Simulation summary

Within rev-vdW-DF2, the band of the torsion of OH bonded to Si (one mode per cell) at the reacting site after the step Mg-O-H* + Hf(NMe2)4 → Mg-O-Hf(NMe2)3* + HNMe2 (earlier: MgCp2 binds at O-H and loses Cp as CpH, then H2O replaces the grafted group's Cp with OH, releasing CpH) on (101)-oriented alpha-cristobalite SiO2 with 4.9 Q3 Si-OH surface sites per nm² (1.6 nm² cell) (remark: not checked against measurements; the product may have lower forms) is found to have an infrared intensity (per cell, field normal to the surface) of 9.6 km/mol.
Within r²SCAN ΔSCF on r²SCAN+rVV10 geometries, a C atom (in C6H16HfN2; bonded to 3 H and C; C-C 1.52 Å) of the adsorbed product of the step O-H* + O-Hf(NEtMe)3* → (O)2Hf(NEtMe)2* + HNEtMe (earlier: Hf(NEtMe)4 binds at O-H and loses NEtMe as HNEtMe) on ZrO2(001) (monoclinic, hydroxylated, bridging OH at 7.5 nm⁻²) (coverage 0.93 per nm²) (remark: its lab check passed, but had no case like this; the product may have lower forms) is found to have a core-level C 1s binding energy (from the vacuum level of the adsorbate-free surface, calibrated to one measured line) of 290.11 eV.
Within r²SCAN on HSE06 geometries, a Sc-for-Hf substitution (Sc_Hf) in ferroelectric orthorhombic hafnium(IV) oxide (charge +1, spin 1, about C1 symmetry, nucleus: O with 3 Hf at 2.06 to 2.16 Å, 2.67 Å from the atom with the most spin) (remark: a lower, rearranged state exists; the electron may be partly the host's own; in a test radical the isotropic part was over 25% off the all-electron value) is found to have an isotropic ¹⁷O hyperfine coupling a of -4.26 MHz and an axial ¹⁷O hyperfine coupling b (A∥ = a + 2b) of -5.41 MHz.
Within r2SCAN, S trapped at a vacancy of Si in Ti5Si3 (P63/mcm) (S next to 9 Ti and 2 Si) (remark: rough, from a coarse k-mesh) is found to have a relaxation volume of -3.7 Å³.
A Cl interstitial defect (Cl_i) in tantalum heminitride (P-31m) (another low site, Cl next to 6 Ta and 1 N, host N displaced off the lattice sites, 2.06 Å from the nearest ideal Ta site) was studied in r2SCAN, where its vibrational energy ħω of Cl in the fixed host (lowest of three modes) equals 45 meV, its vibrational energy ħω of Cl in the fixed host (middle of three modes) equals 45 meV and its vibrational energy ħω of Cl in the fixed host (highest of three modes) equals 48 meV.
cyclo[CH(SiH3)CHCHCHCH]* → Cp(ads) + SiH3* on the Si-terminated (110) surface of Mo5Si3 was studied in harmonic transition-state theory on RPBE//rev-vdW-DF2 (remark: it probably has a faster way to split), where its log10 of the forward rate constant in s⁻¹ (200 °C) equals 2.3, its log10 of the forward rate constant in s⁻¹ (300 °C) equals 4.3, its log10 of the forward rate constant in s⁻¹ (400 °C) equals 5.8, its log10 of the backward rate constant in s⁻¹ (300 °C, per site at unit coverages) equals 0.6 and its log10 of the reaction probability per collision from the gas (300 °C) equals -11.8.
Within r2SCAN, Ta at the Σ9 symmetric tilt grain boundary with [1-10] tilt axis and (114) habit plane in fcc Ir (one solute atom per 1.25 nm²) (remark: this method missed its lab check) is found to have a segregation energy from a substitutional site in bulk Ir (negative if bound) (most stable site) of -0.58 eV.
2H-MoS2 (P63/mmc) with P on 2.08% of the S sites (7.7×10²⁰ cm⁻³) (bulk layered crystal, periodic array of neutral dopants, at the undoped r2SCAN+rVV10 lattice, no spin-orbit coupling) was studied in TASK on r²SCAN+rVV10 geometries (remark: not checked against measurements), where its energy of the conduction valley at K relative to the valley between Γ and K (undoped host) equals -0.072 eV and its change on doping in the energy of the conduction valley at K relative to the valley between Γ and K equals 0.011 eV.
Within r2SCAN, the recoil ejection of Al from the surface of bare amorphous Al2O3 (kick along the outward normal to the Al atom, which has 4 Al-O bonds to the surface and lies 1.23 Å below the highest atom, 1.11 nm² cell at 0 K) (remark: a learned potential made the glass) is found to have a mean length of its Al-O bonds to the surface (before the kick) of 1.76 Å, a Bader charge of the kicked Al (before the kick) of 2.45 e and a mean Bader charge of the O bonded to it (before the kick) of -1.65 e.
Within HSE06//r²SCAN+rVV10, the reaction 1/2 H2(g) → H(surface) on 22.4 H/nm² adsorbed on the initially bare 4H-SiC (11-20) surface (1.07 nm² cell) (remark: r2SCAN+rVV10 missed its lab check on metals; a rebuilt layer, which a real surface needn't reach) is found to have a mean reaction energy (from zero up to this coverage) of -0.83 eV and a mean reaction energy (from 18.7 per nm² up to this coverage) of 0.11 eV.
An O atom (bonded to 3 In; 3.10 Å from the defect) at interstitial H (charge +1; as a hydroxyl; nearest metals Ga at 2.6 Å, In at 2.6 Å, In at 2.8 Å, In at 3.0 Å and In at 3.3 Å) in amorphous mixed oxide of indium, gallium and zinc in the atomic proportions 4:1:1 was studied in HSE06 on r²SCAN geometries (remark: such values missed their lab check; a learned potential made the glass; the structure isn't a minimum in HSE06; includes a lasting rearrangement of the glass), where its quadrupole coupling C_Q of ¹⁷O equals 4.35 MHz.
a free-standing (001) film of 10 cation layers cut from rutile (P42/mnm) TiO2 (2×2 cell, with 2 × (O replaced by 2 Cl) on each face per 84 Å² cell) was studied in r²SCAN+rVV10 (remark: not checked against measurements), where its spacing between cation layers 1 and 2 (counted from the surface, mean of both faces) equals 1.182 Å, its spacing between cation layers 2 and 3 (counted from the surface, mean of both faces) equals 1.734 Å, its spacing between cation layers 3 and 4 (counted from the surface, mean of both faces) equals 1.281 Å, its spacing between cation layers 4 and 5 (counted from the surface, mean of both faces) equals 1.662 Å and its spacing between cation layers 5 and 6 (counted from the surface, mean of both faces) equals 1.305 Å.
Within PBEsol, Zr at the Mo(110)/TiN(111) coincidence interface with Ti-terminated TiN (one solute atom per 0.98 nm², matched at 14:13 surface cells, rotated by 0.8°, TiN strained by 0.2% and -2.7%) (remark: not checked against measurements; an idealized interface, with no sites tried inside the TiN) is found to have a segregation energy from a substitutional site in bulk Mo (negative if bound) (most stable site) of 0.11 eV.
Within PBE0-D3(BJ)/SMD//B3LYP-D4 with 12 explicit outer waters, [Bi(C2H6O7P2)(H2O)6]⁺(aq) ⇌ [Bi(C2H5O7P2)(H2O)4](aq) + 2 H2O + H⁺(aq) (ligand, in any protonation state: 1-hydroxyethane-1,1-diphosphonate) (remark: the same calculation in ωB97M-V/SMD missed its lab check; the method's mean absolute error on like measurements is 2.2 log units) is found to have a pKa at 25 °C of -1.8.
Within HISS, an Ag–vacancy defect pair (Ag_Zn–V_Zn) in B4 zinc monoxide (net spin 2 μB at charge +1 and 1 μB at charge 0) (remark: the spin is unsure; a lower electronic state was found; such values missed their lab check) is found to have an emission width at 0 K (electron capture at charge +1) of 0.45 eV.
Within ωB97X-D3(BJ), gaseous Pt(PH2)Cl(CO)2 is found to have a dipole moment of 4.31 D.
Within harmonic transition-state theory on rev-vdW-DF2, Cl transfer to the surface (MoCl5* → MoCl4* + Cl*) on the Si-terminated (112) slab of tetragonal MoSi2 with a preadsorbed Mo layer of 19.4 atoms nm⁻² (1.24 nm² cell) (remark: this method missed its lab check on clean surfaces' barriers; an adsorbed state may be short-lived; it may split as it lands; the surface itself rearranges; the layer rearranges into a lower form than its reference; the saddle has no imaginary mode on a rigid slab; further bonds break past the saddle) is found to have a log10 of the backward rate constant in s⁻¹ (300 °C, per site at unit coverages) of -4.3.
Na/Zn(0001) (single adatom) was studied in r²SCAN+rVV10 (remark: this method missed its lab check on barriers; a barrier under about 0.01 eV isn't resolved), where its hopping diffusion barrier in the easiest direction equals 0.003 eV.
Within DD-RSH-CAM, a Pt-for-Hf substitution (Pt_Hf) in 1T-hafnium(IV) sulfide (P-3m1) is found to have a zero phonon line (hole capture at charge -1) of 1.78 eV.
Mg on Hf's site next to Ti on Hf's site in HfZrO4 (Pc) (polar orthorhombic phase, Hf and Zr in alternate (001) planes, charge -1, spin 1/2, about C1 symmetry, nucleus: Zr with 7 O at 2.03 to 2.29 Å, 2.29 Å from the atom with the most spin) was studied in DD-PBE0 on HSE06 geometries (remark: this charge is never the stable one), where its quadrupole coupling eQVzz/h of ⁹¹Zr equals -42.7 MHz and its net spin on the atom (in its Voronoi cell) equals -0.010 electrons.
Within HSE06 on r²SCAN+rVV10 geometries, polar orthorhombic (Pca21) ZrO2 with In on 6.25% of the cation sites and compensating vacancies on 1.56% of the O sites (clamped to the polar phase's (111) plane at +2% biaxial strain, in its own lowest orientation, one quasi-random Zr30In2O63 cell) (remark: not checked against measurements) is found to have a highest filled level relative to the polar Pca21 film's (aligned at the anions) of 0.00 eV and a lowest empty level relative to the polar Pca21 film's (aligned at the anions) of 0.00 eV.
A surface Ru atom (bonded to H and 9 Ru; level with the adsorbate-free surface's top heavy atom) beside intact adsorbed SiH2(NHtBu)2 on adsorbate-free Ru (0001) facet (coverage 0.63 per nm²) was studied in PBEsol ΔSCF on r²SCAN+rVV10 geometries (remark: its lab check passed, but had no case like this; at best metastable, as a reacted form is lower), where its core-level Ru 3d5/2 binding energy (from the Fermi level, calibrated to one measured line) equals 279.70 eV and its core-level Ru 3d5/2 binding-energy shift (relative to the substrate's own line) equals -0.30 eV.
Within PBEsol ΔSCF on r²SCAN+rVV10 geometries, a surface Pt atom (bonded to 9 Pt, and to C of the adsorbate; 0.2 Å above the adsorbate-free surface's top heavy atom; one of 2 alike) beside reacted GaEt3 (split into C2H5Ga (on Pt) and 2 × C2H5 (on Pt)) on adsorbate-free Pt (111) facet (coverage 0.94 per nm²) (remark: its lab check passed, but had no case like this; other products may be lower) is found to have a core-level Pt 4f7/2 binding energy (from the Fermi level, calibrated to one measured line) of 71.40 eV and a core-level Pt 4f7/2 binding-energy shift (relative to the substrate's own line) of 0.34 eV.
gaseous Mg(SiMe3)2 (name: bis(trimethylsilyl)magnesium) was studied in binary-encounter-Bethe (BEB) theory on Hartree-Fock orbitals with an ωB97M-V threshold (remark: this method missed its lab check), where its peak total electron-impact ionization cross section equals 28.4 Å².
Be on Ga's site next to P on N's site in wurtzite GaN (P63mc) (charge 0, spin 1/2, about Cs symmetry, nucleus: N with 1 Be at 1.74 Å and 3 Ga at 1.94 to 1.97 Å, 3.02 Å from the atom with the most spin) was studied in r²SCAN on HSE06 geometries (remark: the sign means little, as η is near 1), where its quadrupole coupling eQVzz/h of ¹⁴N equals -0.89 MHz.
SiH2I2(ads) → SiHI2(ads) + H(ads) on Si-terminated IrSi(011), axes b < a < c, at an F precoverage of 5.1 nm⁻² (1.57 nm² cell) was studied in harmonic transition-state theory on RPBE//rev-vdW-DF2 (remark: any barrier to entering the layer is left out; the saddle is mainly another motion than the bond's breaking), where its log10 of the reaction probability per collision from the gas (300 °C, if the layer doesn't block it) equals -10.3.
Within r2SCAN, an O atom (bonded to 3 Ga at 1.86 to 1.94 Å) in amorphous mixed oxide of indium, gallium and zinc in the atomic proportions 1:3:2 (defect-free, quenched sample 6) (remark: such values missed their lab check; a learned potential made the glass) is found to have a quadrupole coupling C_Q of ¹⁷O of 4.58 MHz and a field-gradient asymmetry η of 0.52.
Within optB88-vdW//rev-vdW-DF2, H/Al3Ti(110) (adatom, Al-terminated surface, preadsorbed N(CH3)2 at 3.6 nm⁻²) (1.4 nm² cell) (remark: the same calculation in rev-vdW-DF2 missed its lab check on clean surfaces) is found to have a formation energy (against H2(g)) of -0.39 eV and a change in adsorption energy from the clean surface (positive if weaker) of -0.26 eV.
Within LAK with a full core hole on r²SCAN geometries, an O atom (neighbours Ga at 1.80 Å (which has 4 O), Ga at 1.84 Å (4 O), Ga at 2.10 Å (5 O); 2.5 Å from the defect) at an O vacancy (charge 0; the missing O was bonded to 4 Ga; nearest metals Ga at 1.2 Å, Ga at 1.7 Å, Ga at 2.2 Å, Ga at 2.5 Å and Ga at 3.5 Å) in Ga2O3 with an amorphous structure (1 eV broadening, energy scale calibrated to ZnO's measured peak) (remark: such values missed their lab check; a learned potential made the glass) is found to have a peak energy of the O K-edge absorption (5th of 5 peaks) of 546.7 eV.
the elementary step cyclo[CCHCHCHCH]_ads → cyclo[CCCHCHCH]_ads + H_ads at the Al-terminated Ni2Al3(10-11) surface was studied in RPBE//rev-vdW-DF2 (remark: not checked against measurements), where its reaction energy (each species adsorbed separately) equals -0.24 eV.
A Na-for-Mo substitution (Na_Mo) in trimolybdenum silicide (Pm-3n) was studied in optB86b-vdW on r²SCAN geometries (remark: not checked against measurements), where its solution energy (against bulk Na and bulk Mo) equals 3.28 eV.
An O atom (bonded to 3 Ga; 2.89 Å from the defect) (the higher in coupling of 2 such) at interstitial H (charge -1; as a hydroxyl; nearest metals Ga at 2.3 Å, Zn at 2.4 Å, Ga at 2.6 Å, Ga at 3.1 Å and Zn at 3.2 Å) in amorphous Ga-Zn-O with Ga:Zn = 5:1 was studied in LAK on r²SCAN geometries (remark: such values missed their lab check; a learned potential made the glass; metals trap two of the electrons), where its quadrupole coupling C_Q of ¹⁷O equals 5.38 MHz.